[PBEsol ΔSCF on r2SCAN+rVV10 geometries] clean m-HfO₂(001), surface Hf atom (bonded to 5 O, and to N of the adsorbate; 0.6 Å below the adsorbate-free surface's top heavy atom; one of 2 alike) beside intact adsorbed Hf(NMe2)4, θ = 0.95 nm⁻² (remark: its lab check passed, but had no case like this; the surface is metastable, as it has a lower form; partly dissociated, with a bond stretched by over 18%; includes a rearrangement of the slab; its calibration, in a metal, may not carry over; less sure for a transition metal in a compound): Hf 4f7/2 binding energy (referenced to the vacuum level of the adsorbate-free surface, calibrated to one measured line) = 21.46 eV